{"compound": "monoclinic HfO2", "space_group": "P21/c", "system": "Al atom occupying a Hf lattice site next to a N atom occupying an O lattice site", "method": "r2SCAN", "remark": "Al_Hf–N_O(+4) has rearranged away from the named sites", "pairing energy for Al(Hf)⁰ + N(O)⁴⁺ -> (Al(Hf)–N(O))⁴⁺ (isolated defects minus complex) [eV]": 3.02}
{"compound": "monoclinic ZrO2", "space_group": "P21/c", "system": "C atom occupying an O lattice site next to a Sc atom occupying a Zr lattice site", "method": "HSE06", "pairing energy for C(O)²⁺ + Sc(Zr)⁻ -> (C(O)–Sc(Zr))⁺ (isolated defects minus complex) [eV]": 0.89, "pairing energy for C(O)²⁻ + Sc(Zr)⁻ -> (C(O)–Sc(Zr))³⁻ (isolated defects minus complex) [eV]": -0.67}